DFT results

1. Sc7CoCl12 (#148): HSE06 hybrid DFT lattice constant a 13.30 angstrom, c-axis length 9.295 angstrom